Calculated properties

| Compound | Case | Functional | Remark | Oxygen-17 quadrupolar coupling C_Q [MHz] |
|---|---|---|---|---|
| amorphous In-Zn mixed oxide with a molar In-to-Zn ratio of 1:2 | O atom (bonded to 2 In and 1 Zn; to 2 In and 2 Zn without the defect; 1.61 Å from the defect) at interstitial H (charge +1; as a hydroxyl; nearest metals Zn at 2.3 Å, In at 2.7 Å, Zn at 2.8 Å, In at 2.9 Å and Zn at 3.0 Å) | HSE06 on r²SCAN geometries | such values missed their lab check; a learned potential made the glass; includes a lasting rearrangement of the glass | 3.64 |